Computed values

When a Hf atom (in C12H30HfN3; bonded to 3 N and C, and to 2 O of the surface) of the adsorbed product of the step O-H* + Hf(NEt2)4 → O-Hf(NEt2)3* + HNEt2 on hydroxylated monoclinic HfO2(-111), with 2.3 terminal OH and 2.3 bridging OH per nm² (coverage 0.76 per nm²) is calculated with PBEsol ΔSCF on r2SCAN+rVV10 geometries (remark: not checked against measurements; the product may have lower forms; less sure for a transition metal in a compound), the core-level Hf 4f7/2 binding-energy shift (relative to Hf bonded to 4 N in gaseous Hf(NEt2)4) is 0.56 eV.